First-principles data

Cl⁻ + AsF⁺ ion-pair channel of gas-phase AsFCl under electron impact by CCSD(T)//ωB97X-D3(BJ) (remark: not checked against measurements) -> Eth (thermochemical, 0 K) 9.01 eV
OH⁺ + CoCl + 2e⁻ fragmentation channel of gas-phase CoCl(OH) under electron impact by B2GP-PLYP-D3(BJ)//ωB97X-D3(BJ) (remark: not checked against measurements; spin-contaminated; an electronic state is unsure) -> Eth (thermochemical, 0 K) 17.46 eV
SiHF2⁻ formation by electron attachment to gas-phase SiH2F2 with loss of a neutral hydrogen atom by CCSD(T)//ωB97X-D3(BJ) (remark: not checked against measurements) -> Eth (thermochemical, 0 K) 2.41 eV
ion-pair production in the gas phase (e + InF2(OH) → InF2⁺ + OH⁻ + e) by B2GP-PLYP-D3(BJ)//ωB97X-D3(BJ) (remark: not checked against measurements) -> Eth (thermochemical, 0 K) 10.69 eV